First-principles data

PBEsol gives Cl_{Se} (next to 3 Cd and 1 Zn) in monoclinic Cd3ZnSe2Te2 in Pm (1/8 substitution) a ΔE_sub of 0.6 eV.
vdW-DF-cx predicts that Se_{Li} in rhombohedral LiNbO3 in R3c (1/8 substitution) (remark: doubtful: it includes the strain energy of another functional's geometry) has a ΔE_sub of 6.4 eV.
r2SCAN+D3(BJ) gives In_{Sn} (site 1 of 2) in monoclinic SnGe4 in Cm (1/6 substitution) (remark: doubtful: it includes the strain energy of another functional's geometry) a ΔE_sub of 0.3 eV.
r2SCAN+SOC gives Ge_{Sb} in orthorhombic Ca3InNSb2 in Immm (1/10 substitution) (remark: doubtful: it includes the strain energy of another functional's geometry) a ΔE_sub of 1.6 eV.
HSE06 gives Ag_{As} in tetragonal CdAs2 in I4122 (1/16 substitution) (remark: doubtful: it includes the strain energy of another functional's geometry) a ΔE_sub of 1.9 eV.
GAM predicts that Cd_{Zn} (site 3 of 3) in orthorhombic Ti2Zn5Sn in Pbam (1/20 substitution) (remark: doubtful: it includes the strain energy of another functional's geometry) has a ΔE_sub of 0.5 eV.
HSE06 gives Hf_{Zr} (site 1 of 2) in monoclinic Zr3Ti2N5 in C2/m (1/15 substitution) a ΔE_sub of 0.1 eV.
PBEsol gives Sn_{Sb} (site 1 of 2) in orthorhombic In6NPSb4 in Pmm2 (1/8 substitution) a ΔE_sub of 0.5 eV.